Relaxed structures from a DFT study of Ag at the coincidence interface of Cu(111) with O-terminated α-Al2O3(0001)

They can include metastable forms and reference structures, such as a clean host or a free molecule. Learned potentials proposed many of the starting structures, and made any amorphous part.

A periodic cell (AgAl32Cu89O60), relaxed in r2SCAN with the first 33 atoms held:
182
Lattice="8.8491 2.1896 0 -6.3208 6.5688 0 -5.0566 1.4597 24.2337" pbc="T T T"
Al -5.668 4.018 20.464
Al -1.266 5.081 20.464
Al -8.868 7.306 20.464
Al -4.425 8.388 20.479
Al -0.605 2.545 20.688
Al 3.775 3.622 20.688
Al -3.803 5.859 20.688
Al 0.632 6.928 20.709
O 2.323 3.228 21.606
O -3.418 7.313 21.606
O -5.859 8.053 21.606
O -2.062 2.115 21.668
O -4.718 2.909 21.668
O -0.275 4.017 21.669
O -2.702 4.812 21.668
O -5.242 5.409 21.669
O -1.436 9.169 21.669
O 1.787 5.976 21.751
O -7.97 6.215 21.751
O -0.77 6.404 21.751
Cu -3.16 3.279 22.769
Cu 0.541 5.309 23.058
Cu -6.769 5.469 23.058
Cu -0.724 7.817 23.058
Cu -5.756 3.238 23.263
Cu -1.898 5.547 23.263
Cu -8.148 7.62 23.263
Cu -0.692 3.242 23.363
Cu 1.855 3.245 23.362
Cu -4.363 5.435 23.363
Cu -5.639 7.639 23.362
Cu -10.747 7.728 23.363
Cu -3.169 7.71 23.362
Cu -3.159 3.275 0.86
Cu 0.626 1.129 1.046
Cu 3.123 1.058 1.041
Cu -0.651 3.283 1.049
Cu 1.938 3.259 1.04
Cu 4.443 3.291 1.049
Cu 6.927 3.291 1.06
Cu -4.42 5.442 1.054
Cu -1.898 5.431 1.055
Cu 0.648 5.462 1.133
Cu 3.19 5.484 1.06
Cu -0.644 7.642 1.133
Cu 1.895 7.672 1.14
Cu -0.629 0.377 3.142
Cu 3.179 2.529 3.083
Cu 5.707 2.546 3.129
Cu -1.892 2.563 3.086
Cu 0.64 2.563 3.09
Cu -3.17 4.703 3.09
Cu -0.644 4.741 3.129
Cu 1.922 4.729 3.125
Cu 4.456 4.731 3.083
Cu -4.44 6.91 3.094
Cu -1.913 6.901 3.123
Cu 3.165 6.911 3.15
Cu 0.636 6.921 3.183
Cu 1.905 1.802 5.113
Cu 4.452 1.807 5.14
Cu 0.61 4.026 5.141
Cu 3.187 3.991 5.136
Cu -3.171 6.156 5.149
Cu -0.606 1.83 5.177
Cu -4.418 3.969 5.198
Cu -1.9 4.005 5.187
Cu 5.743 4.013 5.152
Cu -5.68 6.17 5.187
Cu -0.643 6.2 5.206
Cu 1.904 6.169 5.219
Cu 0.663 8.387 5.211
Cu 1.825 3.295 7.09
Cu 4.526 3.3 7.137
Cu -3.125 7.624 7.122
Cu 0.674 1.051 7.207
Cu -1.824 1.073 7.275
Cu -3.136 3.261 7.284
Cu -0.643 3.276 7.26
Cu -4.412 5.41 7.258
Cu 3.156 5.406 7.285
Cu -1.897 5.463 7.267
Cu 0.602 5.47 7.274
Cu 1.93 7.606 7.279
Cu -0.589 7.674 7.253
Cu 3.128 2.67 8.896
Cu 0.627 2.431 9.249
Cu -4.268 6.916 9.227
Cu 5.722 2.589 9.341
Cu 1.772 4.682 9.322
Cu -6.82 6.809 9.326
Cu -1.814 7.003 9.27
Cu -1.88 2.472 9.354
Cu -5.632 4.667 9.381
Cu -3.091 4.722 9.352
Cu -0.671 4.695 9.374
Cu 4.401 4.745 9.353
Cu 0.653 6.921 9.383
Ag -2.939 8.62 11.139
Cu -1.034 1.211 11.414
Cu -3.493 1.837 11.446
Cu -1.743 3.684 11.438
Cu -4.222 4.287 11.436
Cu 2.818 4.712 11.45
Cu 0.338 5.484 11.433
Cu -2.408 6.108 11.417
Cu 2.04 7.422 11.441
Cu 0.882 3.121 11.498
Cu -5.018 6.871 11.476
Cu -0.487 7.932 11.456
O 0.424 1.59 12.788
O -2.024 2.16 12.841
O 4.867 2.652 12.829
O -4.692 2.874 12.84
O -0.304 3.981 12.838
O -2.756 4.803 12.848
O -5.204 5.404 12.824
O 1.686 5.941 12.814
O -0.77 6.51 12.804
O -3.485 7.203 12.827
O 0.97 8.35 12.822
O 2.393 3.273 12.856
Al -5.7 4.004 13.843
Al -1.273 5.117 13.84
Al -8.844 7.297 13.838
Al -4.412 8.394 13.817
Al -0.629 2.562 14.07
Al 3.797 3.635 14.054
Al -3.807 5.832 14.065
Al 0.628 6.934 14.058
O 0.899 2.836 15.046
O 0.112 5.466 15.048
O -2.265 6.123 15.049
O -4.818 7.022 15.04
O -7.469 7.652 15.046
O -3.045 8.74 15.044
O -3.525 1.742 15.053
O -1.646 3.738 15.055
O -4.317 4.367 15.052
O 2.781 4.829 15.053
O -6.692 5.025 15.052
O -0.38 8.112 15.051
Al -3.163 3.281 15.933
Al 1.262 4.375 15.931
Al -6.323 6.563 15.935
Al -1.897 7.661 15.934
Al -5.693 4.007 16.401
Al -1.267 5.107 16.4
Al -8.849 7.295 16.398
Al -4.427 8.389 16.389
O 2.239 3.367 17.245
O -3.259 7.318 17.245
O -5.938 7.913 17.247
O -2.185 2.27 17.255
O -4.524 2.94 17.256
O -0.101 4.041 17.256
O -2.776 4.631 17.255
O -5.351 5.549 17.256
O 1.649 5.728 17.265
O -7.689 6.224 17.264
O -0.919 6.647 17.264
O -1.504 9.008 17.257
Al -0.63 2.55 18.128
Al 3.789 3.642 18.128
Al -3.795 5.838 18.128
Al 0.631 6.93 18.142
Al -3.161 3.279 18.59
Al 1.267 4.372 18.596
Al -6.322 6.569 18.598
Al -1.902 7.657 18.597
O 0.748 2.866 19.433
O -4.758 6.871 19.434
O -2.946 8.858 19.433
O -3.678 1.783 19.463
O -1.607 3.579 19.462
O -4.198 4.475 19.463
O 2.82 4.696 19.46
O -6.838 5.075 19.491
O 0.233 5.565 19.491
O -2.396 6.149 19.459
O -7.379 7.751 19.46
O -0.35 7.955 19.491

A periodic cell (AgAl32Cu89O60), relaxed in r2SCAN with the first 33 atoms held:
182
Lattice="8.8491 2.1896 0 -6.3208 6.5688 0 -5.0566 1.4597 24.2337" pbc="T T T"
Al -5.668 4.018 20.464
Al -1.266 5.081 20.464
Al -8.868 7.306 20.464
Al -4.425 8.388 20.479
Al -0.605 2.545 20.688
Al 3.775 3.622 20.688
Al -3.803 5.859 20.688
Al 0.632 6.928 20.709
O 2.323 3.228 21.606
O -3.418 7.313 21.606
O -5.859 8.053 21.606
O -2.062 2.115 21.668
O -4.718 2.909 21.668
O -0.275 4.017 21.669
O -2.702 4.812 21.668
O -5.242 5.409 21.669
O -1.436 9.169 21.669
O 1.787 5.976 21.751
O -7.97 6.215 21.751
O -0.77 6.404 21.751
Cu -3.16 3.279 22.769
Cu 0.541 5.309 23.058
Cu -6.769 5.469 23.058
Cu -0.724 7.817 23.058
Cu -5.756 3.238 23.263
Cu -1.898 5.547 23.263
Cu -8.148 7.62 23.263
Cu -0.692 3.242 23.363
Cu 1.855 3.245 23.362
Cu -4.363 5.435 23.363
Cu -5.639 7.639 23.362
Cu -10.747 7.728 23.363
Cu -3.169 7.71 23.362
Cu -3.148 3.284 0.864
Cu 0.639 1.139 1.04
Cu 3.137 1.068 1.047
Cu 1.948 3.266 1.043
Cu -0.643 3.288 1.052
Cu 4.451 3.3 1.053
Cu 6.934 3.299 1.061
Cu -1.884 5.441 1.059
Cu -4.407 5.454 1.053
Cu 0.661 5.467 1.129
Cu 3.203 5.492 1.057
Cu -0.635 7.653 1.133
Cu 1.906 7.679 1.13
Cu -0.612 0.387 3.126
Cu 3.198 2.549 3.099
Cu -1.883 2.575 3.092
Cu 0.661 2.573 3.092
Cu 5.718 2.564 3.142
Cu -3.146 4.731 3.092
Cu 1.948 4.741 3.122
Cu -0.615 4.751 3.129
Cu 4.476 4.751 3.092
Cu -4.419 6.935 3.097
Cu -1.893 6.925 3.13
Cu 3.192 6.93 3.135
Cu 0.658 6.937 3.166
Cu 1.935 1.833 5.141
Cu 0.669 4.027 5.149
Cu -0.59 1.831 5.153
Cu 4.468 1.84 5.176
Cu -4.377 4.011 5.189
Cu -1.869 4.031 5.169
Cu 3.221 4.018 5.161
Cu 5.748 4.029 5.192
Cu -5.649 6.199 5.17
Cu -3.145 6.211 5.164
Cu -0.611 6.223 5.179
Cu 1.943 6.199 5.183
Cu 0.682 8.403 5.196
Cu 0.707 1.078 7.2
Cu -0.592 3.263 7.177
Cu 1.936 3.297 7.176
Cu 4.506 3.32 7.247
Cu -1.881 5.522 7.22
Cu 0.652 5.498 7.197
Cu 3.215 5.474 7.246
Cu -3.095 7.703 7.21
Cu -0.576 7.703 7.242
Cu 1.974 7.652 7.237
Cu -1.813 1.086 7.271
Cu -3.09 3.301 7.279
Cu -4.369 5.468 7.262
Cu -0.673 4.665 9.135
Cu 0.668 2.487 9.216
Cu 3.188 2.681 9.235
Cu 1.853 4.747 9.209
Cu -1.838 2.491 9.337
Cu 4.452 4.812 9.336
Cu -6.764 6.867 9.317
Cu -4.226 6.968 9.268
Cu 0.711 7.018 9.261
Cu -1.777 7.053 9.321
Cu 5.766 2.62 9.372
Cu -5.596 4.729 9.362
Cu -3.062 4.771 9.354
Ag 0.315 5.445 11.196
Cu -1.085 1.185 11.414
Cu -1.768 3.682 11.431
Cu 5.327 4.017 11.431
Cu -4.239 4.284 11.425
Cu 2.857 4.608 11.382
Cu -2.461 6.151 11.419
Cu 2.061 7.418 11.445
Cu 0.876 2.99 11.507
Cu -5.04 6.907 11.466
Cu -0.534 7.908 11.458
Cu -2.88 8.585 11.465
O 0.396 1.544 12.833
O -2.055 2.143 12.837
O 4.835 2.641 12.824
O 2.406 3.215 12.801
O -2.755 4.812 12.831
O 4.139 5.049 12.828
O -5.189 5.412 12.819
O 1.697 5.95 12.832
O -3.493 7.226 12.812
O 0.947 8.352 12.788
O -0.317 3.938 12.851
O -0.808 6.547 12.872
Al -5.701 4.004 13.832
Al -1.265 5.109 13.832
Al -8.86 7.281 13.837
Al -4.438 8.383 13.839
Al 0.623 6.917 14.048
Al -0.651 2.552 14.072
Al 3.788 3.64 14.061
Al -3.803 5.824 14.067
O -3.533 1.735 15.049
O 0.893 2.832 15.046
O -4.321 4.357 15.046
O 2.77 4.821 15.045
O -4.815 7.012 15.046
O -7.479 7.643 15.046
O -3.053 8.736 15.038
O -1.658 3.733 15.056
O -6.695 5.024 15.051
O 0.105 5.457 15.057
O -2.275 6.113 15.056
O -0.381 8.109 15.053
Al -3.17 3.275 15.934
Al 1.255 4.372 15.934
Al -6.329 6.558 15.935
Al -1.899 7.654 15.931
Al -5.699 4.006 16.395
Al -1.272 5.102 16.397
Al -8.853 7.288 16.398
Al -4.43 8.385 16.398
O 2.236 3.364 17.245
O -3.262 7.315 17.246
O -5.943 7.91 17.246
O -2.19 2.265 17.254
O -4.53 2.937 17.252
O -0.106 4.037 17.258
O -2.78 4.626 17.257
O -5.354 5.546 17.256
O 1.647 5.725 17.265
O -7.692 6.221 17.267
O -0.923 6.644 17.265
O -1.51 9.005 17.254
Al -0.635 2.547 18.129
Al 3.787 3.64 18.128
Al -3.798 5.834 18.129
Al 0.628 6.926 18.141
Al -3.164 3.278 18.589
Al 1.265 4.37 18.597
Al -6.324 6.566 18.598
Al -1.903 7.655 18.596
O 0.747 2.864 19.433
O -4.76 6.87 19.433
O -2.946 8.857 19.433
O -3.679 1.782 19.461
O -1.609 3.578 19.463
O -4.199 4.473 19.463
O 2.819 4.694 19.459
O -6.839 5.073 19.491
O 0.232 5.564 19.491
O -2.398 6.148 19.46
O -7.38 7.75 19.46
O -0.351 7.954 19.491

A slab (AgAl32Cu89O60), relaxed in r2SCAN with the first 33 atoms held:
182
Lattice="8.8491 2.1896 0 -6.3208 6.5688 0 0 0 36.83" pbc="T T F"
Al 1.896 1.819 15.084
Al 6.302 2.927 15.069
Al -1.266 5.081 15.069
Al 3.181 6.208 15.069
Al -0.605 2.545 15.293
Al 3.775 3.622 15.293
Al -3.803 5.859 15.293
Al 0.632 6.928 15.314
O 2.903 0.744 16.211
O 0.462 1.484 16.211
O 2.323 3.228 16.211
O 4.885 2.6 16.274
O -0.275 4.017 16.274
O 6.787 4.305 16.273
O -2.702 4.812 16.273
O 4.131 5.099 16.273
O 3.607 7.599 16.274
O 7.2 1.836 16.356
O 1.787 5.976 16.356
O -0.77 6.404 16.356
Cu 5.689 5.469 17.374
Cu 0.541 5.309 17.663
Cu 2.08 7.659 17.663
Cu -0.724 7.817 17.663
Cu 7.022 3.241 17.867
Cu 3.093 5.428 17.867
Cu -1.898 5.547 17.867
Cu 0.682 1.07 17.967
Cu 3.152 1.141 17.967
Cu -0.692 3.242 17.968
Cu 1.855 3.245 17.967
Cu 4.423 3.349 17.968
Cu -4.363 5.435 17.968
O -3.718 4.335 6.498
O 4.138 5.764 7.091
O -0.111 5.978 7.245
O 0.677 1.386 7.348
O -0.789 3.369 7.272
O 3.118 3.21 7.376
O 1.3 5.55 7.428
O -4.464 6.942 7.357
O 0.825 8.274 7.449
O -1.96 2.461 7.487
O 4.543 2.614 7.468
O -2.943 5.091 7.489
Al 6.335 3.03 8.122
Al 2.841 6.123 8.248
Al 2.048 1.954 8.283
Al -1.262 4.922 8.252
Al 0.494 7.05 8.675
Al -0.567 2.43 8.819
Al -3.872 5.899 8.849
Al 3.883 3.585 8.968
O 0.989 2.91 9.516
O -2.222 6.159 9.515
O 2.163 7.228 9.519
O 5.421 4.006 9.583
O 2.784 4.835 9.562
O 4.498 6.565 9.631
O 5.855 1.594 9.674
O 3.26 2.112 9.69
O 7.699 3.22 9.66
O -1.606 3.739 9.665
O 0.093 5.468 9.655
O 1.493 0.487 9.776
Al -3.138 3.328 10.53
Al 1.254 4.404 10.527
Al -1.887 7.624 10.58
Al 2.509 8.733 10.559
Al 6.323 2.909 10.941
Al -1.232 5.105 10.945
Al 3.184 6.214 10.945
Al 1.89 1.796 11.012
O -2.187 2.272 11.835
O 4.815 2.453 11.843
O 2.251 3.375 11.804
O -0.086 4.031 11.837
O -2.766 4.653 11.816
O 4.327 5.122 11.806
O 1.668 5.741 11.812
O 1.156 8.4 11.842
O 0.368 1.359 11.855
O -0.919 6.632 11.86
O -3.247 7.306 11.862
O 3.488 7.73 11.853
Al -0.641 2.555 12.737
Al 3.795 3.647 12.731
Al -3.795 5.828 12.739
Al 0.637 6.923 12.738
Al 8.843 2.192 13.208
Al 1.269 4.367 13.193
Al 5.692 5.463 13.181
Al -1.899 7.656 13.216
O 3.371 2.294 14.024
O 0.75 2.866 14.025
O -1.606 3.583 14.047
O -4.197 4.47 14.043
O 2.824 4.699 14.038
O -4.758 6.869 14.027
O -1.065 1.185 14.055
O 5.17 3.974 14.052
O 0.236 5.565 14.072
O -2.396 6.144 14.059
O 2.011 7.26 14.08
O -0.345 7.955 14.081
Cu 0.634 6.926 19.709
Cu -1.931 2.522 19.892
Cu 5.697 2.528 19.899
Cu 8.219 2.514 19.906
Cu -3.122 4.721 19.892
Cu -0.618 4.753 19.897
Cu 1.868 4.753 19.906
Cu 4.42 4.779 19.895
Cu -1.867 6.946 19.904
Cu 3.142 6.931 19.901
Cu 0.618 2.537 19.977
Cu 3.159 2.565 19.978
Cu -4.409 6.921 19.977
Cu 6.946 1.79 21.945
Cu -0.611 6.192 21.941
Cu 1.888 6.208 21.948
Cu -0.65 1.794 21.984
Cu 1.893 1.814 22.02
Cu 4.427 1.807 21.989
Cu -1.887 3.989 21.951
Cu 0.634 4.006 21.987
Cu 3.156 4.025 21.987
Cu 5.674 3.996 21.956
Cu -5.693 6.191 21.993
Cu -3.14 6.186 21.982
Cu 4.431 6.206 21.958
Cu 3.151 1.075 24.049
Cu -0.634 3.268 24.028
Cu 4.421 3.262 24.035
Cu 6.938 3.252 24.029
Cu -4.43 5.465 24.04
Cu -1.892 5.452 24.017
Cu 0.641 5.464 24.034
Cu 3.166 5.473 24.034
Cu 5.688 5.453 24.015
Cu -0.636 7.631 24.036
Cu 1.888 7.649 24.047
Cu 0.616 1.084 24.057
Cu 1.899 3.28 24.05
Cu -1.885 2.519 26.071
Cu 3.155 2.531 26.106
Cu 5.681 2.5 26.103
Cu 8.209 2.535 26.123
Cu 0.639 2.566 26.1
Cu -3.179 4.71 26.07
Cu -0.634 4.742 26.076
Cu 1.918 4.739 26.108
Cu 4.439 4.695 26.084
Cu -4.456 6.925 26.112
Cu -1.934 6.903 26.093
Cu 0.623 6.911 26.121
Cu 3.157 6.911 26.119
Cu 5.788 3.931 28.134
Cu -1.903 3.986 28.073
Cu 0.619 4.109 28.144
Cu -3.274 6.106 28.138
Cu 4.42 6.051 28.143
Cu 1.889 1.835 28.183
Cu 4.376 1.778 28.18
Cu 6.978 1.815 28.192
Cu -0.539 1.861 28.153
Cu 3.187 3.961 28.179
Cu -5.704 6.133 28.193
Cu -0.749 6.235 28.151
Cu 1.854 6.199 28.191
Cu 1.235 0.707 30.245
Cu 5.671 1.774 30.244
Cu 3.143 2.52 30.237
Cu 2.519 5.074 30.242
Cu 1.878 7.628 30.241
Cu 0.646 3.092 30.26
Cu 7.428 3.499 30.257
Cu 4.882 4.392 30.251
Cu -4.474 4.889 30.252
Cu 0.149 5.737 30.26
Cu -2.424 6.643 30.259
Ag -1.918 3.976 30.591

A slab (Al32Cu90O60), relaxed in r2SCAN with the first 33 atoms held:
182
Lattice="8.8491 2.1896 0 -6.3208 6.5688 0 0 0 36.83" pbc="T T F"
Al 1.896 1.819 15.084
Al 6.302 2.927 15.069
Al -1.266 5.081 15.069
Al 3.181 6.208 15.069
Al -0.605 2.545 15.293
Al 3.775 3.622 15.293
Al -3.803 5.859 15.293
Al 0.632 6.928 15.314
O 2.903 0.744 16.211
O 0.462 1.484 16.211
O 2.323 3.228 16.211
O 4.885 2.6 16.274
O -0.275 4.017 16.274
O 6.787 4.305 16.273
O -2.702 4.812 16.273
O 4.131 5.099 16.273
O 3.607 7.599 16.274
O 7.2 1.836 16.356
O 1.787 5.976 16.356
O -0.77 6.404 16.356
Cu 5.689 5.469 17.374
Cu 0.541 5.309 17.663
Cu 2.08 7.659 17.663
Cu -0.724 7.817 17.663
Cu 7.022 3.241 17.867
Cu 3.093 5.428 17.867
Cu -1.898 5.547 17.867
Cu 0.682 1.07 17.967
Cu 3.152 1.141 17.967
Cu -0.692 3.242 17.968
Cu 1.855 3.245 17.967
Cu 4.423 3.349 17.968
Cu -4.363 5.435 17.968
O -3.718 4.334 6.498
O 4.138 5.763 7.091
O -0.111 5.979 7.246
O 0.677 1.385 7.349
O -0.789 3.369 7.272
O 3.117 3.21 7.376
O 1.299 5.551 7.427
O -4.463 6.942 7.357
O 0.825 8.274 7.449
O -1.96 2.46 7.487
O 4.543 2.614 7.468
O -2.944 5.09 7.49
Al 6.335 3.03 8.122
Al 2.84 6.123 8.248
Al 2.048 1.954 8.284
Al -1.262 4.922 8.252
Al 0.494 7.05 8.675
Al -0.567 2.43 8.819
Al -3.872 5.898 8.85
Al 3.883 3.585 8.969
O 0.989 2.91 9.517
O -2.222 6.159 9.515
O 2.163 7.228 9.519
O 5.421 4.006 9.583
O 2.784 4.835 9.562
O 4.498 6.565 9.631
O 5.855 1.594 9.674
O 3.26 2.112 9.69
O 7.699 3.22 9.66
O -1.606 3.739 9.665
O 0.093 5.467 9.655
O 1.493 0.487 9.776
Al -3.138 3.327 10.53
Al 1.254 4.404 10.527
Al -1.887 7.624 10.58
Al 2.509 8.733 10.559
Al 6.323 2.909 10.941
Al -1.232 5.105 10.945
Al 3.184 6.213 10.945
Al 1.89 1.796 11.012
O -2.187 2.271 11.835
O 4.815 2.453 11.843
O 2.251 3.375 11.804
O -0.086 4.031 11.837
O -2.766 4.653 11.816
O 4.327 5.122 11.806
O 1.669 5.741 11.812
O 1.156 8.4 11.842
O 0.368 1.359 11.855
O -0.919 6.632 11.86
O -3.247 7.306 11.862
O 3.488 7.73 11.853
Al -0.641 2.555 12.737
Al 3.795 3.647 12.731
Al -3.795 5.828 12.739
Al 0.637 6.923 12.738
Al 8.843 2.192 13.208
Al 1.269 4.367 13.193
Al 5.692 5.463 13.181
Al -1.899 7.656 13.216
O 3.371 2.294 14.024
O 0.75 2.866 14.025
O -1.606 3.583 14.047
O -4.197 4.47 14.043
O 2.824 4.699 14.038
O -4.758 6.869 14.027
O -1.065 1.185 14.055
O 5.17 3.974 14.052
O 0.236 5.565 14.072
O -2.396 6.144 14.059
O 2.011 7.26 14.08
O -0.345 7.955 14.082
Cu 0.637 6.927 19.707
Cu -1.927 2.522 19.895
Cu 5.7 2.529 19.9
Cu 8.223 2.515 19.907
Cu -3.119 4.721 19.892
Cu -0.617 4.753 19.897
Cu 1.87 4.753 19.906
Cu 4.422 4.778 19.895
Cu -1.865 6.947 19.902
Cu 3.145 6.931 19.901
Cu 0.619 2.537 19.978
Cu 3.161 2.566 19.977
Cu -4.406 6.922 19.977
Cu 6.952 1.792 21.945
Cu -0.606 6.195 21.937
Cu 1.893 6.21 21.943
Cu -0.646 1.795 21.99
Cu 1.897 1.815 22.02
Cu 4.431 1.81 21.987
Cu -1.883 3.989 21.954
Cu 0.635 4.007 21.988
Cu 3.158 4.024 21.987
Cu 5.678 3.996 21.959
Cu -5.685 6.193 21.993
Cu -3.134 6.188 21.98
Cu 4.437 6.206 21.958
Cu 3.158 1.079 24.045
Cu -0.632 3.268 24.038
Cu 4.421 3.264 24.039
Cu 6.943 3.253 24.038
Cu -4.414 5.463 24.037
Cu -1.881 5.455 24.015
Cu 0.647 5.471 24.026
Cu 3.17 5.473 24.029
Cu 5.694 5.45 24.02
Cu -0.628 7.639 24.031
Cu 1.903 7.653 24.042
Cu 0.624 1.085 24.062
Cu 1.895 3.281 24.053
Cu -1.885 2.514 26.093
Cu 3.14 2.537 26.104
Cu 5.672 2.515 26.111
Cu 8.216 2.534 26.128
Cu 0.629 2.559 26.12
Cu -3.143 4.698 26.071
Cu -0.61 4.747 26.076
Cu 1.917 4.745 26.099
Cu 4.435 4.703 26.09
Cu -4.443 6.913 26.107
Cu -1.919 6.912 26.08
Cu 0.644 6.93 26.1
Cu 3.185 6.909 26.11
Cu -1.789 3.986 28.102
Cu -3.218 6.082 28.11
Cu -0.687 6.271 28.112
Cu -0.571 1.809 28.189
Cu 1.86 1.773 28.17
Cu 4.317 1.789 28.169
Cu 6.915 1.846 28.188
Cu 3.164 3.987 28.179
Cu 5.732 3.97 28.161
Cu 0.68 4.089 28.168
Cu -5.712 6.119 28.189
Cu 4.487 6.086 28.158
Cu 1.892 6.222 28.166
Cu 0.853 0.803 30.232
Cu 5.444 1.678 30.248
Cu 2.88 2.536 30.221
Cu 7.079 3.57 30.23
Cu 4.568 4.46 30.216
Cu 2.063 4.961 30.218
Cu 4.037 7.108 30.243
Cu 1.578 7.584 30.229
Cu 0.043 3.166 30.251
Cu -2.458 4.032 30.334
Cu -0.371 5.645 30.335
Cu -2.806 6.646 30.334

A slab (AgAl32Cu89O60), relaxed in r2SCAN with the first 33 atoms held:
182
Lattice="8.8491 2.1896 0 -6.3208 6.5688 0 0 0 36.83" pbc="T T F"
Al 1.896 1.819 15.084
Al 6.302 2.927 15.069
Al -1.266 5.081 15.069
Al 3.181 6.208 15.069
Al -0.605 2.545 15.293
Al 3.775 3.622 15.293
Al -3.803 5.859 15.293
Al 0.632 6.928 15.314
O 2.903 0.744 16.211
O 0.462 1.484 16.211
O 2.323 3.228 16.211
O 4.885 2.6 16.274
O -0.275 4.017 16.274
O 6.787 4.305 16.273
O -2.702 4.812 16.273
O 4.131 5.099 16.273
O 3.607 7.599 16.274
O 7.2 1.836 16.356
O 1.787 5.976 16.356
O -0.77 6.404 16.356
Cu 5.689 5.469 17.374
Cu 0.541 5.309 17.663
Cu 2.08 7.659 17.663
Cu -0.724 7.817 17.663
Cu 7.022 3.241 17.867
Cu 3.093 5.428 17.867
Cu -1.898 5.547 17.867
Cu 0.682 1.07 17.967
Cu 3.152 1.141 17.967
Cu -0.692 3.242 17.968
Cu 1.855 3.245 17.967
Cu 4.423 3.349 17.968
Cu -4.363 5.435 17.968
O -3.718 4.334 6.498
O 4.138 5.763 7.091
O -0.111 5.979 7.245
O 0.677 1.385 7.349
O -0.789 3.369 7.272
O 3.117 3.21 7.376
O 1.3 5.551 7.427
O -4.463 6.942 7.357
O 0.825 8.274 7.449
O -1.96 2.46 7.488
O 4.543 2.614 7.468
O -2.943 5.09 7.49
Al 6.335 3.03 8.122
Al 2.84 6.123 8.248
Al 2.048 1.954 8.284
Al -1.262 4.922 8.252
Al 0.494 7.05 8.675
Al -0.567 2.43 8.819
Al -3.872 5.898 8.85
Al 3.883 3.585 8.969
O 0.989 2.91 9.517
O -2.222 6.159 9.515
O 2.163 7.228 9.519
O 5.421 4.006 9.583
O 2.784 4.835 9.562
O 4.498 6.565 9.631
O 5.855 1.594 9.674
O 3.26 2.112 9.69
O 7.698 3.22 9.66
O -1.606 3.739 9.665
O 0.093 5.467 9.655
O 1.492 0.487 9.776
Al -3.138 3.327 10.53
Al 1.254 4.404 10.527
Al -1.887 7.624 10.58
Al 2.509 8.733 10.559
Al 6.323 2.909 10.941
Al -1.232 5.105 10.945
Al 3.184 6.213 10.945
Al 1.89 1.796 11.012
O -2.187 2.271 11.835
O 4.815 2.453 11.843
O 2.251 3.375 11.804
O -0.086 4.031 11.837
O -2.766 4.653 11.816
O 4.327 5.122 11.806
O 1.668 5.741 11.812
O 1.156 8.4 11.842
O 0.368 1.359 11.855
O -0.919 6.632 11.86
O -3.247 7.306 11.862
O 3.488 7.73 11.853
Al -0.641 2.555 12.737
Al 3.795 3.647 12.731
Al -3.796 5.828 12.739
Al 0.637 6.923 12.738
Al 8.843 2.192 13.208
Al 1.269 4.367 13.193
Al 5.692 5.463 13.181
Al -1.899 7.656 13.216
O 3.371 2.294 14.024
O 0.75 2.866 14.025
O -1.606 3.583 14.047
O -4.197 4.47 14.043
O 2.824 4.699 14.038
O -4.758 6.869 14.027
O -1.065 1.185 14.055
O 5.17 3.974 14.052
O 0.236 5.565 14.072
O -2.396 6.144 14.059
O 2.011 7.26 14.08
O -0.345 7.955 14.082
Cu 0.633 6.927 19.708
Cu -1.929 2.523 19.894
Cu 5.697 2.531 19.899
Cu 8.221 2.516 19.905
Cu -3.12 4.722 19.894
Cu -0.618 4.753 19.9
Cu 1.868 4.753 19.905
Cu 4.421 4.781 19.893
Cu -1.866 6.947 19.905
Cu 3.143 6.931 19.9
Cu 0.619 2.539 19.977
Cu 3.16 2.567 19.977
Cu -4.407 6.922 19.976
Cu 6.944 1.795 21.939
Cu -0.612 6.194 21.944
Cu 1.884 6.21 21.944
Cu -0.646 1.797 21.985
Cu 1.898 1.814 22.018
Cu 4.427 1.812 21.988
Cu -1.886 3.989 21.958
Cu 0.635 4.007 21.992
Cu 3.155 4.028 21.985
Cu 5.675 4.001 21.956
Cu -5.691 6.192 21.986
Cu -3.137 6.186 21.985
Cu 4.431 6.207 21.958
Cu 3.163 1.072 24.05
Cu -0.629 3.266 24.04
Cu 4.42 3.271 24.035
Cu 6.941 3.267 24.025
Cu -1.89 5.448 24.029
Cu -4.429 5.465 24.036
Cu 0.634 5.465 24.037
Cu 3.153 5.478 24.029
Cu 5.683 5.46 24.023
Cu -0.636 7.641 24.033
Cu 1.884 7.659 24.031
Cu 0.63 1.084 24.051
Cu 1.904 3.276 24.052
Cu 0.649 2.546 26.108
Cu 3.174 2.512 26.102
Cu 5.697 2.529 26.09
Cu -1.905 2.551 26.086
Cu 8.22 2.564 26.096
Cu -3.191 4.723 26.089
Cu -0.64 4.727 26.103
Cu 1.895 4.724 26.105
Cu 4.405 4.719 26.084
Cu -4.429 6.915 26.115
Cu -1.901 6.889 26.101
Cu 0.632 6.921 26.104
Cu 3.137 6.933 26.097
Cu 4.499 1.742 28.145
Cu -0.632 1.904 28.144
Cu 5.678 3.995 28.115
Cu -1.991 4.053 28.15
Cu 4.324 6.143 28.137
Cu 1.92 1.787 28.187
Cu 7.039 1.85 28.155
Cu 3.144 3.888 28.153
Cu 0.576 4.014 28.163
Cu 1.895 6.129 28.161
Cu -5.7 6.218 28.184
Cu -3.198 6.161 28.182
Cu -0.595 6.214 28.161
Cu 1.35 3.038 30.227
Cu 0.623 5.451 30.214
Cu -1.83 6.024 30.222
Cu 2.343 7.292 30.223
Cu -0.837 0.897 30.262
Cu 3.727 2.431 30.26
Cu -1.102 3.449 30.253
Cu -3.544 4.27 30.254
Cu 3.218 4.961 30.251
Cu -0.25 7.948 30.255
Ag -4.432 6.91 30.447
Cu 5.682 3.989 30.466
